Calculated properties

## Ti-Ga-Sn compound Ti4GaSn (P-6m2, No. 187), (11-20)-oriented surface, 9.2 Å thin film
DFT (r2SCAN) results
density of states within about 0.2 eV of the Fermi energy: 1.084 states/eV per atom

## Ta2CN (P-6m2), O substituting for N (site 2 of 2), 8.33% O
DFT (PBEsol) results
density of states within about 0.4 eV of the Fermi energy: 0.462 states/eV per atom